{"compound": "CoIn6", "space_group": "#123", "system": "neutral vacancy on the Co sublattice, In-rich environment, 28 atoms per supercell", "method": "BEEF-vdW", "remark": "doubtful: it includes the strain energy of another functional's geometry", "E_form [eV]": 0.45}
{"compound": "VCl3", "space_group": "#162", "system": "neutral vacancy on the Cl sublattice, V-rich environment, 24 atoms per supercell", "method": "HSE06+D3(BJ)", "remark": "doubtful: it includes the strain energy of another functional's geometry", "E_form [eV]": 0.79}